First-principles data

* Mn₄Fe₂InGa (Pmmm): r2SCAN-L (remark: doubtful: it includes the strain energy of another functional's geometry) ΔEf 0.1 eV per atom
* Gd₃FeIn (Pm3̄m): r²SCAN (remark: doubtful) ΔEf 0.0 eV per atom
* Nb3MnSi2Sn2 (P-6m2): HSE ΔEf -0.1 eV per atom
* ordered Ge₁.₅Sn₁.₅C₂ (R3m): SevenNet-l3i5 (machine-learned potential) (remark: doubtful: it relaxed to a cell whose proportions differ from the given one's by over 8%) ΔEf 0.9 eV per atom
* Ta₂HfGe₃C₆ (P3m1): GGA-PBEsol ΔEf 0.3 eV per atom
* Ti5In3 (Cmmm): r²SCAN ΔEf -0.2 eV per atom
* Ba₂AlBi₅ (I4mm): GGA-PBEsol ΔEf -0.4 eV per atom
* Cd₂SnSeTe₂ (Immm): r²SCAN (remark: doubtful: it includes the strain energy of another functional's geometry) ΔEf -0.4 eV per atom
* PdPt₂NiGe₂ (P3m1): r²SCAN ΔEf -0.4 eV per atom
* TlGeS₃ (P3̄1m): PET-OMAD-S+D3(BJ) (machine-learned potential) ΔEf -0.3 eV per atom
* ScAlSi₂ (P3̄m1): RPA@r2SCAN (remark: doubtful: it includes the strain energy of another functional's geometry) ΔEf -0.3 eV per atom
* InAl₂BP₄ (Cm): MACE-MPA-0 (machine-learned potential) ΔEf -0.2 eV per atom